Calculated properties

[r²SCAN+D3(BJ)] tetragonal ordered YOBr0.5I0.5 (space group P4mm), neutral bromine vacancy (V_Br), 48 atoms/cell: mean radial shift ⟨Δr⟩ of the defect's first neighbours (negative if inward) = -0.001 angstrom, maximum atomic displacement in the host lattice = 0.036 angstrom